GGA-PBE run on orthorhombic AsRuSb [Pmn2₁, no. 31], under biaxial strain of +2% in the (010) plane, other dimensions fixed finished: mean nearest-neighbour distance = 2.558 angstrom, minimum first-shell distance around As = 2.504 angstrom, first-shell As bond distance (max.) = 2.764 angstrom
PBE0@PBE run on trigonal ordered MoS₀.₅SeTe₀.₅ [P3m1, no. 156] finished: calculated band gap Eg = 1.8 eV
HSEsol run on ClCrP, nanosheet, +3% in-plane uniaxial strain perpendicular to the shortest lattice vector, other dimensions fixed (remark: doubtful) finished: electron affinity = 5.3 eV
GGA-PBEsol run on orthorhombic AgBiK₂ [Cmcm, no. 63], +0.75% strain applied along the [100] axis finished: effective mass of electrons = 0.16 mₑ
PET-MAD-S 1.6 (machine-learned potential) run on tetragonal Ba₂NbO₆Zr [P4/mmm, no. 123], -3% strain applied along the [001] axis finished: volume = 14 A^3/atom
PET-MAD-S 1.6 (machine-learned potential) run on tetragonal O₆SnSr₂Ti [I4/m, no. 87], +1.5% strain applied along the [001] axis finished: volume = 13 A^3/atom
GGA-PBEsol run on In5GaSe6, sheet, +1.5% biaxial strain in its plane (remark: doubtful) finished: hole effective mass (harmonic mean over directions) = 3.566 mₑ
PBE+U run on cubic BaEu₂MoO₆ [Fm3̄m, no. 225] finished: unit-cell edge length a = 8.800 angstrom
r²SCAN run on orthorhombic AgCoGe₂ [Pmn2₁, no. 31] (remark: doubtful: it includes the strain energy of another functional's geometry) finished: formation energy = 0.3 eV/atom
GGA-PBEsol run on PtS₂Se₂Zr, nanosheet, uniaxial Δa/a0 = +4.5%, with a the shortest lattice vector finished: hole effective mass (harmonic mean over directions) = 0.588 mₑ, energy difference ΔE with respect to the unstrained lattice = 16.80 meV/atom, in-plane uniaxial stress (+ tensile, − compressive) = 3.286 N/m
r2SCAN0 run on wurtzite cadmium(II) selenide, pressure: 6 GPa finished: calculated band gap Eg = 2.9 eV; vs measured: CdSe (P63mc) at ambient pressure: band gap = 1.8 eV (295 K)
rSCAN run on cubic BiHfNaO₆Ti [F4̄3m, no. 216] finished: calculated direct gap Eg,dir = 1.776 eV